Calculated properties

| compound | system | functional | remark | core-level W 4f binding-energy shift (relative to the mean line inside the monolayer WS2 without the defect) [eV] |
|---|---|---|---|---|
| a-HfO2/ML-WS2 | W atom (bonded to 5 S at 2.37 to 2.40 Å; 2.3 Å from the defect's centre; 3.0 Å into the monolayer WS2 from the other interface) at an S vacancy (charge 0; 1.5 Å into the monolayer WS2 from the interface) in a stack | HSE06 ΔSCF on HSE06+D3(BJ) geometries | atoms' shifts narrowly missed their lab check; one small model of the interface | -0.10 |